## HfZrMo2 (space group P4/mmm)
DFT-r2SCAN results
mean atomic volume: 18.3 Å3/atom